formula & space group & system & experiment & method & result \\
\hline
β-Nb$_2$C & - & - & Nb2C (hexagonal, P63/mmc): cohesive energy = 8.1 eV per atom (atomization energy from thermochemical data at 298 K); Nb2C (phase not stated): density = 7.8 g/cm³ & DFT (r2SCAN) & volumetric mass density 7.80 g/cm³; decomposition energy (negative if stable) 21 meV atom⁻¹; cohesive energy E$_c$ 7.40 eV atom⁻¹; N(E$_F$) 0.37 per eV per atom \\
Ba4Te3 & R-3m & - & - & rev-vdW-DF2 & volumetric mass density 4.64 g/cm³; decomposition energy (negative if stable) 67 meV atom⁻¹; N(E$_F$) 0.54 per eV per atom \\
Ta$_2$Fe$_3$Co$_4$Pd$_9$ & P4/mmm, No. 123 & - & - & DFT (r2SCAN) & volumetric mass density 11.50 g/cm³; decomposition energy (negative if stable) 185 meV atom⁻¹; cohesive energy E$_c$ 4.90 eV atom⁻¹; N(E$_F$) 0.81 per eV per atom \\
BaLu$_2$S$_4$ & Pnma, No. 62 & (100) face & - & r2SCAN+rVV10 & surface energy γ 0.84 J/m² \\
Cs$_2$HfW$_2$TeO$_{12}$ & C2/m, No. 12 & (110) face & - & DFT (r2SCAN) & surface energy γ 0.84 J/m² \\
NaTa(BO$_3$)$_2$ & R$\bar{3}$, No. 148 & (0001) face & - & DFT (r2SCAN) & surface energy γ 0.40 J/m² \\
ZrNbC$_2$ & P6$_3$/mmc, No. 194 & compare: structure & - & BEEF-vdW & DFT formation energy E$_{form}$ (BEEF-vdW) -0.653 eV atom⁻¹; BEEF-vdW ensemble spread in E$_{form}$ 0.190 eV atom⁻¹; ensemble spread of the energy difference from the lower-energy structure in the trial report 7 meV atom⁻¹; percentage of ensemble members favoring it over the trial's reported lower-energy structure 0.00 % \\
Ag₂HgSSnTe₃ & Cm, No. 8 & - & - & r2SCAN+rVV10 & V/N 30.7 Å³/atom \\
MgPt$_3$ & Pm$\bar{3}$m, No. 221 & (111) face & - & DFT (r2SCAN) & electron work function 4.82 eV \\
Cu$_7$Sn$_6$Bi$_3$ & R$\bar{3}$m, No. 166 & - & - & r2SCAN+rVV10 & formation energy per atom 0.04 eV atom⁻¹ \\
Ca$_3$Zr$_2$Bi$_3$ & P6$_3$/mcm, No. 193 & - & - & r2SCAN+rVV10 & total magnetic moment per atom 0.00 μ_B/atom \\
ZrCo2Si2 & P4/nmm & - & - & DFT (r2SCAN) & compression modulus 200 GPa \\
L10 MnIr & P4/mmm & - & - & DFT (r2SCAN) & max. atomic moment 3.42 Bohr magnetons; magnetisation μ$_{0M}$ 0.00 T; unsigned degree of spin polarisation at E$_F$ 0.00 %; min(E$_{non}$-FM) − E$_{FM}$ -185 meV per magnetic atom \\
HfGe & I4$_1$/amd, No. 141 & - & - & DFT (r2SCAN) & compression modulus 137 GPa \\
AuNa$_3$Te$_2$Br$_{12}$ & #2 & - & - & r2SCAN+rVV10 & total magnetic moment per atom 0.00 μ_B/atom \\
ScHf$_2$N & R3m, No. 160 & - & - & DFT (r2SCAN) & V/N 16.9 Å³/atom \\